Computed values

Within r2SCAN, Ca₂AcPI₄ (P3m1) is found to have an elastic shear modulus of 7 GPa and an elastic modulus (E) of 18 GPa.